Calculated properties

According to r2SCAN+rVV10, Sr3GeP4 (Pnma) has a mean atomic volume of 24.9 Å³ per atom. According to r2SCAN+rVV10, La6YSe8 (Fm-3m) has a mean atomic volume of 29.4 Å³ per atom. According to r2SCAN, Al4Ir3Rh (I4/mmm) has a mean atomic volume of 13.4 Å³ per atom. According to r2SCAN, Pd6Gd3Sb5 (Pmmn) has a mean atomic volume of 21.2 Å³ per atom. At the r2SCAN+rVV10 level, Tl4TeSe2 (Cmcm) shows a mean atomic volume of 32.5 Å³ per atom. At the r2SCAN+U level, NiHgSrF6 (P-31c) shows a mean atomic volume of 15.6 Å³ per atom. According to r2SCAN, Ga6Au3Y2 (P-62m) has a mean atomic volume of 19.6 Å³ per atom. According to r2SCAN+rVV10, DySBr (Pmmn) has a mean atomic volume of 28.9 Å³ per atom. At the r2SCAN level, GaZn2Pt3 (Cmmm) shows a mean atomic volume of 14.3 Å³ per atom. According to r2SCAN+rVV10, Bi2Eu2RbCs (P4mm) has a mean atomic volume of 46.0 Å³ per atom. According to r2SCAN+U, Cu3SmBa2O6 (P4/mmm) has a mean atomic volume of 14.9 Å³ per atom. At the r2SCAN level, ZnPdZr (P-62m) shows a mean atomic volume of 17.2 Å³ per atom.